First-principles data

| Crystal | Symmetry | Case | Theory | Remark | Result |
|---|---|---|---|---|---|
| gas-phase dissociative ionization e⁻ + TeMe2 → TeMe⁺ + CH3 + 2 e⁻ | - | - | B2GP-PLYP-D3(BJ)//ωB97X-D3(BJ) | not checked against measurements | 0 K thermochemical limit for the reaction 10.44 eV |
| H-terminated Si0.5Ge0.5(100)-(2×1) (one H per dimer atom) | - | surface Si atom (bonded to H, Si and Ge, and to Si of the adsorbate; 0.1 Å above the adsorbate-free surface's top heavy atom) beside reacted SiH2 (inserted into a surface Ge-Si bond), coverage 0.82 × 10¹⁴ cm⁻² | PBEsol ΔSCF on r²SCAN+rVV10 geometries | its lab check passed, but had no case like this; one random arrangement of the alloy; other products may be lower | Si 2p3/2 BE (vs. E_vac of the adsorbate-free surface, one-point calibration to experiment) 104.22 eV; Si 2p3/2 chemical shift referenced to the substrate's own Si 2p3/2 line 0.14 eV |
| CHCHCCH adsorbed on Si-terminated IrSi(011) (axes b < a < c) | - | - | rev-vdW-DF2 | this method missed its lab check | formation energy w.r.t. CH4(g) + H2(g) 4.55 eV |
| La-doped wurtzite AlN with La on 33.3% of cation sites | - | (0001) growth plane, -2% biaxial strain, one quasi-random Al32La16N48 simulation cell, free of domain walls | r²SCAN+rVV10 | - | electronic (clamped-ion) part of the piezoelectric coefficient e33 -0.80 C/m²; e33 − e33^(0), with e33^(0) the clamped-ion term 1.56 C/m²; clamped-ion C33 352 GPa |
| aqueous [Ir(OH)2(H2O)4]⁺ | - | octahedral, singlet | ωB97M-V/SMD//B3LYP-D4 with no outer waters | - | IAO charge on Ir 1.33 e; average H2O ligand charge (IAO) 0.20 e; average OH ligand charge (IAO) -0.58 e; IAO charge on the most positive H 0.445 e |
| diamond-cubic germanium | Fd-3m, no. 227 | Fe interstitial, most favourable atomic arrangement for each defect charge | DD-r²SCAN | - | ΔV_rel (q = +1, EF = EV) 9.2 Å^3; relaxation volume (charge state +1, electron reservoir at the CBM) 17.0 Å^3; biaxial strain coefficient of the formation energy ((001) plane, tensile strain positive) in charge state +1, Fermi energy at the valence-band maximum -55 meV/%; dE_f/dε for uniaxial stress ∥ [110] (ε > 0 in tension, q = +1, EF = E_VBM, min. over orientations) -31 meV/%; maximum strain derivative of the defect formation energy over orientations, uniaxial tension along [110], charge state +1, Fermi level at the VBM -23 meV/% |
| non-crystalline HfO2 with 6.7 surface OH groups per square nanometer | - | reaction [C6H6N]* + Hf(OtBu)4 → OtBu* + [C6H6N]Hf(OtBu)3 (Hf(OtBu)4 = tetrakis(tert-butoxo)hafnium) at a full inhibitor layer of aniline (bound by aniline + OH* → C6H6N* + H2O; 4.2 per nm²), less one molecule per cell,, A = 1.19 nm², P = 10 Pa | transition-state theory on r²SCAN+rVV10 | not checked against measurements; an unconfirmed saddle; crowded by its periodic images; one patch of a glass that a learned potential made; with estimated vibrations | log10 of the site-normalised net rate (s⁻¹) at 150 °C, parallel reactions not considered -14.7; log10 of the site-normalised net rate (s⁻¹) at 250 °C, parallel reactions not considered -13.1; log10 of the site-normalised net rate (s⁻¹) at 350 °C, parallel reactions not considered -11.9 |
| substitutional fluorine impurity (F_O) in amorphous In-Ga-Zn-O of composition In:Ga:Zn = 1:2:1 | - | parent site O, CN = 3: Ga (1.85 Å), Zn (1.94 Å), In (2.27 Å) | HSE06 | a learned potential made the glass; not checked against measurements; one site in one model | charge-state transition level (1+/1-) under the CBM -0.65 eV |
| 4H-SiC(0001), with one H on each top Si atom | - | band of the symmetric C-H stretch of CH3 bonded to Si (3 modes per cell) at the reacting site after the step Si-H* + SiMe3(NMe2) → Si-SiMe3* + HNMe2, 1.0 nm² cell | PBEsol | the product may have lower forms | bond length averaged over the stretching bonds 1.105 Å |
| bare Mo(110) | - | surface Mo atom (bonded to 10 Mo, and to 3 C of the adsorbate; 0.2 Å above the adsorbate-free surface's top heavy atom) beside the adsorbed product of the step Pt(MeCp)Me3 → Pt(MeCp)Me2* + Me*, coverage 0.89 per nm² | PBEsol ΔSCF on r²SCAN+rVV10 geometries | its lab check passed, but had no case like this; the product may have lower forms | Mo 3d5/2 binding energy (referenced to the Fermi level, calibrated to one measured line) 227.84 eV; Mo 3d5/2 chemical shift referenced to the substrate's own Mo 3d5/2 line -0.05 eV |
| one K atom on free-standing 1L 1H-MoS2 with a 21.8°-misoriented 5-7 tilt boundary with S-S bonds | - | - | RPBE on r²SCAN+rVV10 geometries | not checked against measurements; assumes that the spin changes freely | through-sheet diffusion barrier from where the atom lands 7.19 eV |
| cubic diamond (carbon) | - | Fe interstitial, neutral charge state, spin moment 2 μB, defect density 1×10²⁰ cm⁻³ | r²SCAN + T-matrix and Boltzmann transport | this method missed its lab check; leaves out scattering by the defect's spin or reorientation | mean phonon scattering rate at 4 THz due solely to defect-induced IFC changes 1.8 ns⁻¹; mean phonon scattering rate at 6 THz due solely to defect-induced IFC changes 12 ns⁻¹; mean phonon scattering rate at 8 THz due solely to defect-induced IFC changes 55 ns⁻¹; mean phonon scattering rate at 12 THz due solely to defect-induced IFC changes 250 ns⁻¹; mean phonon scattering rate at 16 THz due solely to defect-induced IFC changes 220 ns⁻¹; mean phonon scattering rate at 24 THz due solely to defect-induced IFC changes 200 ns⁻¹ |